In5NP3As (R3m), (11-20) surface, 4.1 Å film by r²SCAN → mean NN distance 2.376 Å, extent of the slab's atomic coordinates along the surface normal 3.010 Å, minimum atomic pair distance r_min 2.068 Å
ScPt2In (Fm-3m), (110) surface, 11.5 Å film by r²SCAN → mean NN distance 2.761 Å, extent of the slab's atomic coordinates along the surface normal 9.674 Å, minimum atomic pair distance r_min 2.673 Å
MgZrIrAl (F-43m), (110) surface, 4.5 Å film by r²SCAN → mean NN distance 2.551 Å, extent of the slab's atomic coordinates along the surface normal 3.344 Å, minimum atomic pair distance r_min 2.445 Å
tetragonal Ta2Ni3 (P4/nmm), (110) surface, 4.4 Å film by r²SCAN → mean NN distance 2.410 Å, extent of the slab's atomic coordinates along the surface normal 2.199 Å, minimum atomic pair distance r_min 2.406 Å
GeSiC (Cm), (010) surface, 8.3 Å film by r²SCAN (remark: doubtful: the cell may not be fully relaxed) → mean NN distance 1.783 Å, extent of the slab's atomic coordinates along the surface normal 6.898 Å, minimum atomic pair distance r_min 1.391 Å
ThCr2Si2-type SrRh2As2, (100) surface, 6.0 Å film by r²SCAN → mean NN distance 2.570 Å, extent of the slab's atomic coordinates along the surface normal 4.344 Å, minimum atomic pair distance r_min 2.335 Å
trigonal Cd3S2Te (P3m1), (11-20) surface, 8.5 Å film by HSE → mean NN distance 2.541 Å, extent of the slab's atomic coordinates along the surface normal 7.571 Å, minimum atomic pair distance r_min 2.466 Å
monoclinic ZrPtSe2Te2 (Cm), freestanding sheet, 2 layers by r2SCAN+D3(BJ) → mean NN distance 2.617 Å, vertical height h between the lowest and highest atoms 9.782 Å, average layer spacing d_avg 6.339 Å
tetragonal CoNi2Cu (P4/mmm), (110) surface, 5.2 Å film by GGA-PBEsol → mean NN distance 2.414 Å, extent of the slab's atomic coordinates along the surface normal 3.537 Å, minimum atomic pair distance r_min 2.387 Å
rhombohedral TaW2Mo2 (R-3m), (0001) surface, 13.7 Å film by r²SCAN → mean NN distance 2.646 Å, extent of the slab's atomic coordinates along the surface normal 12.31 Å, minimum atomic pair distance r_min 2.498 Å
tetragonal HfTa5Mo4 (P4/mmm), (101) surface, 6.3 Å film by r²SCAN → mean NN distance 2.635 Å, extent of the slab's atomic coordinates along the surface normal 5.577 Å, minimum atomic pair distance r_min 2.571 Å
HfIrIn (P-62m), (10-10) surface, 22.1 Å film by r²SCAN → mean NN distance 2.718 Å, extent of the slab's atomic coordinates along the surface normal 21.13 Å, minimum atomic pair distance r_min 2.558 Å
Ba3In4Ge2 (C2/m), (010) surface, 7.1 Å film by GGA-PBEsol → mean NN distance 2.934 Å, extent of the slab's atomic coordinates along the surface normal 5.291 Å, minimum atomic pair distance r_min 2.674 Å
cubic NbMo3 (Fm-3m), (110) surface, 8.9 Å film by r²SCAN → mean NN distance 2.668 Å, extent of the slab's atomic coordinates along the surface normal 6.734 Å, minimum atomic pair distance r_min 2.636 Å
tetragonal Rh5CuAl4 (P4/mmm), (110) surface, 6.3 Å film by r²SCAN → mean NN distance 2.517 Å, extent of the slab's atomic coordinates along the surface normal 4.259 Å, minimum atomic pair distance r_min 2.458 Å
tetragonal RuRh4 (I4/m), (001) surface, 5.7 Å film by r²SCAN → mean NN distance 2.607 Å, extent of the slab's atomic coordinates along the surface normal 3.660 Å, minimum atomic pair distance r_min 2.591 Å
VFe2Pt2, (001) thin film, about 8 Å thick ({110} on the underlying tetragonal axes), with Ni for the outermost Pt by GGA-PBEsol (remark: doubtful) → mean NN distance 2.444 Å, vertical height h between the lowest and highest atoms 6.938 Å, distance from a substituted site to the nearest host atom in the film 2.363 Å
tetragonal Ta2MoCo (P4/mmm), (110) surface, 4.5 Å film by r²SCAN → mean NN distance 2.468 Å, extent of the slab's atomic coordinates along the surface normal 2.101 Å, minimum atomic pair distance r_min 2.426 Å
europium(III) vanadate, (001) thin film, about 11 Å thick, with S for the outermost O by GGA-PBEsol → mean NN distance 1.906 Å, vertical height h between the lowest and highest atoms 11.68 Å, distance from a substituted site to the nearest host atom in the film 2.230 Å
rhombohedral MnPdS2 (R-3m), (11-20) surface, 7.8 Å film by r²SCAN → mean NN distance 2.301 Å, extent of the slab's atomic coordinates along the surface normal 6.767 Å, minimum atomic pair distance r_min 2.255 Å
monoclinic K2VBr6 (C2/m), (001) surface, 17.8 Å film by HSE → mean NN distance 2.674 Å, extent of the slab's atomic coordinates along the surface normal 15.59 Å, minimum atomic pair distance r_min 2.391 Å
tetragonal TaRh (P4/mmm), (101) surface, 13.7 Å film by r²SCAN → mean NN distance 2.664 Å, extent of the slab's atomic coordinates along the surface normal 11.57 Å, minimum atomic pair distance r_min 2.627 Å
CrB-type YGe, (110) surface, 3.9 Å film by r²SCAN → mean NN distance 2.855 Å, extent of the slab's atomic coordinates along the surface normal 2.341 Å, minimum atomic pair distance r_min 2.786 Å
orthorhombic cobalt(II) tellurite (Pnma), (001) surface, 7.9 Å film by HSE (remark: not the ground state) → mean NN distance 1.908 Å, extent of the slab's atomic coordinates along the surface normal 7.259 Å, minimum atomic pair distance r_min 1.885 Å
SrPtO3 (R-3), (11-20) surface, 5.5 Å film by r²SCAN → mean NN distance 2.002 Å, extent of the slab's atomic coordinates along the surface normal 5.188 Å, minimum atomic pair distance r_min 1.829 Å
tetragonal CoPtNi3Al3 (P4mm), (110) surface, 4.0 Å film by r²SCAN → mean NN distance 2.416 Å, extent of the slab's atomic coordinates along the surface normal 2.439 Å, minimum atomic pair distance r_min 2.370 Å
tetragonal Ti4NbN4 (I4/m), (100) surface, 13.3 Å film by r²SCAN → mean NN distance 2.036 Å, extent of the slab's atomic coordinates along the surface normal 12.70 Å, minimum atomic pair distance r_min 1.916 Å
tetragonal Fe3AlSi2 (P4/mmm), (110) surface, 5.8 Å film by r²SCAN (remark: doubtful) → mean NN distance 2.375 Å, extent of the slab's atomic coordinates along the surface normal 4.111 Å, minimum atomic pair distance r_min 2.341 Å
monoclinic Cs2WO2F4 (C2/m), (010) surface, 9.2 Å film by HSE → mean NN distance 2.119 Å, extent of the slab's atomic coordinates along the surface normal 9.114 Å, minimum atomic pair distance r_min 1.797 Å
Y3GeC (Cmcm), (100) surface, 7.4 Å film by r²SCAN → mean NN distance 2.438 Å, extent of the slab's atomic coordinates along the surface normal 5.911 Å, minimum atomic pair distance r_min 2.259 Å
trigonal MgCd2Se3 (P-3m1), (10-10) surface, 6.8 Å film by HSE → mean NN distance 2.551 Å, extent of the slab's atomic coordinates along the surface normal 5.391 Å, minimum atomic pair distance r_min 2.537 Å
Au8AgZn6, (0001) thin film, about 11 Å thick (on the ordered crystal's own axes), with Ni for the outermost Au by GGA-PBEsol → mean NN distance 2.464 Å, vertical height h between the lowest and highest atoms 7.991 Å, distance from a substituted site to the nearest host atom in the film 2.358 Å